## HgZn4Se4Te (Cm)
Stillinger-Weber (force field) results
volume: 24.7 Å³ per atom

## Ag3Cu3Pt (Cmcm)
DFT-r2SCAN results
energy of mixing from Ag3Cu4 and Ag3Pt4 in the I4/mmm structure: -69.95 meV/atom

## rhombohedral Ni6AgS8 (R-3, no. 148)
HSE12s results
density of states within about 0.4 eV of the Fermi level: 0.400 states/eV per atom

## tetragonal Sr3AsClBr2 (P4/mmm, no. 123), S atom occupying a Br lattice site (SBr), 1 in 8
DFT-r2SCAN results
lattice constant a: 6.156 Å
lattice constant c: 6.246 Å
mean distance from the doped site to its 4 nearest neighbours: 2.896 Å
change in volume per atom: -0.826 %

## monoclinic ordered InAs0.2Sb0.8 (Cm, no. 8), neutral As antisite on the In site (AsIn) (next to 2 As and 2 Sb), 30-atom cell, from the pure elements
DFT-PBEsol results
defect formation energy: 1.31 eV

## tetragonal ScTiSi (P4/nmm, no. 129)
PET-OMat-S (machine-learned potential) results
shear modulus (Hill average): 49.91 GPa
Young's modulus (Hill average): 127.8 GPa
elastic constant C11: 138.9 GPa
elastic constant C12: 88.14 GPa
elastic constant C13: 54.14 GPa
elastic constant C33: 204.6 GPa

## rhombohedral ordered In0.5Ga0.5Se0.5Te0.5 (R3m, no. 160)
r²SCAN+D3(BJ) results
lattice constant a: 4.043 Å
lattice constant c: 50.74 Å

## tetragonal SrHfIr2Al (I-4m2, no. 119), Ta atom occupying a Hf lattice site (TaHf), 1 in 5
DFT-r2SCAN results
density of states within about 0.4 eV of the Fermi level: 0.510 states/eV per atom

## tetragonal ScNb2Si2 (P4/mbm, no. 127)
r²SCAN+D3(BJ)-ATM results
volume: 16.3 Å³ per atom

## HMnCl3, Cu atom occupying a Mn lattice site (CuMn) in a sheet, 1 in 6
DFT-r2SCAN results
remark: not the ground state; doubtful
electron affinity: 6.23 eV

## MgCdHg6Se8 (Amm2)
PBE0 results
theoretical widest gap near the Fermi level: 0.861 eV
theoretical gap between filled and empty levels: 0.861 eV

## trigonal MgBeZnTe3 (P3m1, no. 156)
DFT-PBEsol results
elastic Debye temperature: 224.1 K

## rhombohedral SrIn2P2 (11-20) (R-3m, no. 166), 4.1 Å film
DFT-r2SCAN results
theoretical band gap: 1.37 eV

## tetragonal WPt6Zn (P4/mmm, no. 123)
vdW-DF2 results
density of states within about 0.4 eV of the Fermi level: 0.671 states/eV per atom

## monoclinic YSc3Al2N6 (Cm, no. 8)
DFT-PBEsol results
elastic Debye temperature: 805.3 K

## trigonal In5GaP3Sb3 (P3m1, no. 156), Sn atom occupying a Sb lattice site (SnSb) (site 1 of 3), 1 in 9
DFT-r2SCAN results
remark: doubtful: the moment doesn't fit the electron count, so bands are partly filled on this k-mesh
net spin moment of the cell: 0.531 μB
largest spin moment on one atom: 0.072 μB

## monoclinic indium niobate (InNbO4) (P2/c, no. 13), Ga atom occupying an In lattice site (GaIn), 1 in 4
DFT-r2SCAN results
lattice constant a: 4.784 Å
lattice constant b: 5.757 Å
lattice constant c: 5.106 Å
mean distance from the doped site to its 6 nearest neighbours: 2.037 Å
change in volume per atom: -3.110 %

## delafossite ScCuO2 (R-3m), Gd substituting for Sc, 1 in 7
HISS results
net spin moment of the cell: 7 μB
largest spin moment on one atom: 6.918 μB

## monoclinic Pt2Ni3Si2 (C2/m, no. 12)
r²SCAN-L results
theoretical band gap: 0.00 eV

## orthorhombic Rb2Li4SbBi (Pmm2, no. 25), neutral Li antisite on the Sb site (LiSb), 32-atom cell
WC results
remark: doubtful: the moment doesn't fit the electron count, so bands are partly filled on this k-mesh
net spin moment of the cell: 1.752 μB
largest spin moment on one atom: 0.326 μB

## tetragonal Ag8P (I4/mmm, no. 139), neutral P self-interstitial (P_i), 27-atom cell
DFT-r2SCAN results
largest shift of a host atom: 1.006 Å

## cubic YZrZn4 (F-43m, no. 216), neutral vacancy on the Zr sublattice (VZr), 24-atom cell
r²SCAN+SOC results
density of states within about 0.4 eV of the Fermi level: 0.757 states/eV per atom

## orthorhombic KSrBrI2 (Cmcm, no. 63), S atom occupying a Br lattice site (SBr), 25% S
HISS results
theoretical widest gap near the Fermi level: 2.707 eV
theoretical gap between filled and empty levels: 2.440 eV
net spin moment of the cell: 1 μB
largest spin moment on one atom: 0.807 μB

## LaAg3In2 (P63/mmc), (10-10) surface, 12.4 Å film
DFT-PBEsol results
surface energy: 0.96 J/m²

## Sc4AgCu (P4/mmm)
DFT-PBEsol results
bulk modulus: 74 GPa

## orthorhombic FeSc2Ge2 (Immm, no. 71)
DFT-PBEsol results
volume: 16.5 Å³ per atom

## Ba8Pd3Cu (R-3m), Ni substituting for Pd, 1 in 6
DFT-r2SCAN results
lattice constant a: 9.238 Å
lattice constant c: 22.72 Å
mean distance from the doped site to its 6 nearest neighbours: 3.112 Å
change in volume per atom: -0.834 %

## tetragonal CaMg5Y4 (1 0 1) (P4/mmm, no. 123), 11.1 Å film
r²SCAN+D3(BJ) results
density of states within about 0.2 eV of the Fermi level: 1.131 states/eV per atom

## orthorhombic Pd6NiAl2 (0 1 0) (Fmmm, no. 69), 10.3 Å film
DFT-r2SCAN results
surface energy: 1.50 J/m²

## monoclinic vanadium ditelluride (C2/m, no. 12), sheet, 1 layer
rMS-RPBEl results
density of states within about 0.2 eV of the Fermi level: 0.408 states/eV per atom
spin polarisation near the Fermi level: 59.75 %
largest spin moment on one atom: 1.565 μB

## CsFeGaF6 (P312)
r²SCAN+rVV10 results
largest spin moment on one atom: 3.615 μB

## ZrTaC2, (010) film, about 9 Å thick, with W for the outermost Ta
DFT-HSE06 results
theoretical band gap: 0.00 eV